Computed values

Cu<sub>3</sub>W<sub>2</sub>O<sub>8</sub> in P-1 by r²SCAN (remark: the magnetic order is undecided) -> net magnetic moment μ 0.08 μB/atom
Ag<sub>4</sub>SnGe<sub>3</sub>P<sub>4</sub>H<sub>12</sub>I<sub>8</sub>Br<sub>4</sub> in P1 by HSEsol -> net magnetic moment μ 0.00 μB/atom
Chevrel-phase PrMo<sub>6</sub>Se<sub>8</sub> by r²SCAN (remark: 4f moments left out) -> net magnetic moment μ 0.00 μB/atom
Ti3O in P-31c by r2SCAN+rVV10 -> net magnetic moment μ 0.00 μB/atom
Co<sub>3</sub>NiPt<sub>5</sub> in Imm2 by r²SCAN -> net magnetic moment μ 1.00 μB/atom
MgZn4O5 in I-4m2 by HSE -> net magnetic moment μ 0.00 μB/atom
AgPaO<sub>3</sub> in R-3c by r²SCAN -> net magnetic moment μ 0.00 μB/atom
Mg<sub>17</sub>Cd<sub>5</sub>Be<sub>2</sub>Te<sub>23</sub> in Amm2 by r2SCAN+rVV10 -> net magnetic moment μ 0.00 μB/atom
Pb2Ac2O7 in Fd-3m by r2SCAN+rVV10 -> net magnetic moment μ 0.00 μB/atom
CH<sub>3</sub>NH<sub>3</sub>TlGe<sub>2</sub>Cl<sub>6</sub> in P1 by r2SCAN+rVV10 -> net magnetic moment μ 0.00 μB/atom
Rb2Sc2Te3S in R3m by r2SCAN+rVV10 -> net magnetic moment μ 0.00 μB/atom
Mg<sub>2</sub>Cr<sub>3</sub>N<sub>5</sub> in Cmc2<sub>1</sub> by r²SCAN -> net magnetic moment μ 0.70 μB/atom